formula  symmetry  system  theory  remark  result
AlAs  F-43m  (110) surface, 18.1 Å slab, relaxed in the 1×1 cell, cut between atomic planes 2.01 Å apart, with Al and As outermost on both sides, for the Al atom 2.13 Å below the outermost atom  r2SCAN  -  outward displacement from the bulk site 0.09 Å; lateral displacement from the bulk site 0.02 Å; Bader charge 1.99 e; shortest Al-As distance 2.462 Å
B-ditantalum pentoxide  -  interstitial molybdenum  HSE06  a lower state may be missing; less sure for a partly filled d or f shell; a charge may not be stable; the host's gap is unsure; this method missed its lab check  transition level above valence band (+3/+2) 3.45 eV; transition level below conduction band (+3/+2) 1.31 eV; transition level above valence band (+2/+1) 3.50 eV; transition level below conduction band (+2/+1) 1.26 eV
oxygen vacancy complexed with NH in the vicinity of the SiO<sub>2</sub>/InGaZnO<sub>4</sub> interface (both amorphous, model 2)  -  3.2 Å into the amorphous InGaZnO4 from interface 1  HSE06  one site in one model; the passivant doesn't stay bonded at the defect  net spin moment (charge state +1) 1 μB; largest Hirshfeld spin of one atom, on N (charge state +1) 0.78 μB
Al(CH<sub>3</sub>)Cl<sub>2</sub>(ads) on Mo(111)  -  -  detailed balance with unit sticking on rev-vdW-DF2  this method missed its lab check on binding energies  log10 of the desorption rate constant in s⁻¹ (200 °C) -19.2; log10 of the desorption rate constant in s⁻¹ (300 °C) -12.8; log10 of the desorption rate constant in s⁻¹ (400 °C) -8.3
W (wolfram)  Im-3m  As substituting for W at the unstable stacking fault for 1/2[11-1] slip on (112)  PBEsol on r2SCAN geometries  not checked against measurements  segregation energy (on the site nearest the fault plane, negative if bound) -1.496 eV
4H-carborundum  -  complex formed by a vacancy on the carbon sublattice and oxygen substituting for carbon, 4H polytype, charge +2, on the C site with 4 Si at 1.89 Å and the C site with 4 Si at 1.88 to 1.90 Å, atom: Si with 2 C at 1.93 Å and 1 Si at 2.36 Å, 1.4 Å from the defect  r2SCAN  the vacancy's electrons may be shared out unevenly  Bader charge of Si (ground state) 1.15 e; change in the Bader charge of Si (from the perfect crystal) -1.58 e
AlCl3 adsorbed on hydroxylated β-Ga2O3(010) with 5.8 terminal OH and 5.8 bridging OH per nm²  -  coverage 0.73 per nm², intact  RPBE-D3//r2SCAN+rVV10  not checked against measurements; at best metastable, as a reacted form is lower in r2SCAN+rVV10  adsorption energy (against half a free Al2Cl6 molecule) -1.37 eV
clean (100) surface of TiN  -  bis(ethylcyclopentadienyl)ruthenium adsorbed on a full inhibitor layer of CF3COOH (bound by CF3COOH → C2O2F3* + ½ H2; 5.6 per nm²), less one molecule per cell,, 1.78 nm² cell  rev-vdW-DF2//r2SCAN+rVV10  not checked against measurements  molecular adsorption energy (negative if bound) -0.58 eV
HF attack on the germanium model cluster GeH<sub>2</sub>(OH)-GeH<sub>3</sub> with Ge–Ge bond rupture in aqueous solution  -  3 further explicit waters, etchant at 1 mol/L, an alternative to the lowest path found, direct path with no adduct  LC-ωPBE-D3(BJ)/SMD//B3LYP-D4  this method missed its lab check; ωB97M-V's barriers for Ge and SiGe are far above those from measured etch rates  Gibbs energy barrier at 25 °C (largest rise from the reactants or any minimum reached first) 159.1 kJ/mol
dangling bond on a Ge atom bound to three Si atoms in the vicinity of the unstrained Si<sub>0.75</sub>Ge<sub>0.25</sub>(001)–SiO<sub>2</sub> interface  -  0.5 Å into the Si0.75Ge0.25 from interface 2, total charge 0, reaction: Ge• + H2 → Ge-H + H  HISS  one path at one site in one model; the released atom ends up bonded, not free; the reactants have a lower arrangement; the same calculation in HSE06 missed its lab check  forward barrier 0.39 eV; reaction energy (final less initial state) -0.76 eV
SiBrCl<sub>2</sub>* → SiBrCl* + Cl* on Si-terminated TiSi(210) (b < c < a)  -  -  harmonic transition-state theory on r2SCAN+rVV10//rev-vdW-DF2  the same calculation in rev-vdW-DF2 missed its lab check on barriers  log10 of the forward rate constant in s⁻¹ (200 °C) 10.9; log10 of the forward rate constant in s⁻¹ (300 °C) 11.2; log10 of the forward rate constant in s⁻¹ (400 °C) 11.4; log10 of the backward rate constant in s⁻¹ (300 °C, per site at unit coverages) 10.2
amorphous indium gallium zinc oxide with an atomic ratio of In:Ga:Zn = 1:3:6  -  Ga atom (bonded to 4 O; 3.20 Å from the defect) at an O vacancy holding one H (charge +1; as H on metal; the missing O was bonded to 1 In, 2 Ga and 1 Zn; nearest metals Ga at 1.8 Å, Zn at 1.9 Å, In at 2.6 Å, Ga at 2.9 Å and Ga at 3.3 Å)  HSE06 on r2SCAN geometries  such values missed their lab check; a learned potential made the glass; includes a lasting rearrangement of the glass  quadrupole coupling C_Q of ⁷¹Ga -21.4 MHz
gas-phase ion-pair formation e⁻ + SeMe(SH) → SeMe⁺ + SH⁻ + e⁻  -  -  CCSD(T)//ωB97X-D3(BJ)  not checked against measurements  thermochemical threshold energy at 0 K 8.98 eV
ordered PbZr<sub>0.5</sub>Ti<sub>0.5</sub>O<sub>3</sub>  R3m  yttrium substituting for lead, on the 3a site with 9 O neighbours at a mean 2.77 Å  r2SCAN  -  Bader charge of the Y atom (defect charge +1) 2.27 e
Cl-covered Ag(100) at a coverage of 12.0 Cl atoms/nm², starting from the clean surface  -  removal of one surface atom as AgCl(g), 1.33 nm² cell  r2SCAN+rVV10  not checked against measurements; a rebuilt layer, which a real surface needn't reach; an upper bound  removal energy (at the easiest site found, with any ligands taken from the surface) 2.78 eV
amorphous InGaZnO4  -  Ga atom (neighbours O at 1.84, 1.84 and 1.85 Å; nearest metal Ga at 2.98 Å; 1.76 Å from the defect) with the most spin in its sphere at an O vacancy (charge +1; the missing O was bonded to 2 Ga and 1 Zn; nearest metals Ga at 1.8 Å, Ga at 1.8 Å, Zn at 2.4 Å, Ga at 3.9 Å and In at 3.9 Å)  LAK on r2SCAN geometries  a learned potential made the glass; this form is never the stable one in HSE06  net s spin on the atom (in its PAW sphere) 0.044 electrons; net p spin on the atom (in its PAW sphere) 0.073 electrons; net d spin on the atom (in its PAW sphere) 0.011 electrons
substitutional I at a site 2.2 Å below the Ti(0001) surface  -  -  r2SCAN+rVV10 on rescaled rev-vdW-DF2 geometries  the same calculation in rev-vdW-DF2 missed its lab check on pure metals; magnetic, but relaxed without spin  substitution energy (I taken from gaseous HI minus ½ H2, Ti returned to solid Ti) 0.98 eV
amorphous In-Zn mixed oxide with a molar In-to-Zn ratio of 5:1  -  O atom (bonded to 4 In; 3.84 Å from the defect) at an O vacancy (charge +2; the missing O was bonded to 4 In; nearest metals In at 2.3 Å, In at 2.5 Å, In at 2.6 Å, In at 2.7 Å and Zn at 3.2 Å)  HSE06 on r2SCAN geometries  such values missed their lab check; a learned potential made the glass  quadrupole coupling C_Q of ¹⁷O -3.30 MHz
α-cristobalite SiO<sub>2</sub>(101) with 4.9 Q³ silanols/nm²  -  C atom (in C3H11HfO3Si; bonded to 3 H and Si; one of 3 alike) of the adsorbed product of the step Hf-O-H* + SiMe3(NMe2) → Hf-O-SiMe3* + HNMe2 (earlier: HfCl4 binds at O-H and loses Cl as HCl, then H2O replaces the grafted group's Cl with OH, releasing HCl (three times)), coverage 0.61 per nm²  PBEsol ΔSCF on r2SCAN+rVV10 geometries  not checked against measurements; the product may have lower forms  core-level C 1s binding-energy shift (relative to C bonded to 3 H and Si in gaseous SiMe3(NMe2)) -0.05 eV
CuAl<sub>2</sub> (copper dialuminide)  I4/mcm  vacancy-mediated migration of nickel, on Al's site, paired with a vacancy of Al  optB86b-vdW on r2SCAN geometries  not checked against measurements  solute-vacancy binding energy (positive if they attract) 0.24 eV
H atom transfer from adsorbed HCO to the Al-terminated RuAl(100) surface, leaving CO*  -  -  RPBE//rev-vdW-DF2  -  activation barrier from the adsorbed reactant 0.41 eV
an interstitial O2 molecule in amorphous In-Zn oxide (In:Zn = 1:5)  -  at a site beside a void where it rests at charge 0 as a triplet O2 molecule, with O bonded to In at 2.62 Å, and O bonded to Zn at 2.44 Å  HISS  a learned potential made the glass; not checked against measurements, and a related check on crystals missed; one site in one model; includes a lasting rearrangement of the glass  transition level below conduction band (0/-2) 1.52 eV; transition level below conduction band (0/-1) 2.06 eV; transition level below conduction band (-1/-2) 0.98 eV
ZnO (P63mc) with H on 2.78% of the O sites (1.2×10²¹ cm⁻³)  -  periodic array of neutral dopants, at the undoped r2SCAN lattice, site symmetry 3m, no spin-orbit coupling  LAK on r2SCAN geometries  not checked against measurements; another form is close in energy, and other methods may prefer it  band velocity relative to the undoped band's (corrected for the array's band folding, at the Fermi surface) 0.86; spectral weight kept by the unfolded band (at the Fermi surface) 86 %; share of the band on H (at the Fermi surface) 0.8 %; share of the band on the replaced atom before doping (at the Fermi surface) 1.5 %
the reaction Co(tmeda)Cl2(g) + 3 SiH2Cl2(g) → CoSi2(s) + tmeda(g) + SiCl2(g) + 6 HCl(g)  -  tmeda: tetramethylethylenediamine  rev-vdW-DF2  this method missed its lab check, putting depositions too far uphill  electronic reaction energy 3.37 eV; reaction free energy with each gas at 1 bar (200 °C) 0.72 eV; reaction free energy with each gas at 1 bar (300 °C) 0.22 eV; reaction free energy with each gas at 1 bar (400 °C) -0.29 eV